{"compound": "Ca3Sr3As4P2", "space_group": "P-62m, hexagonal", "method": "TM", "formation energy referenced to the P-62m phases of Ca3As2P and Sr3As2P [meV atom⁻¹]": 12.52}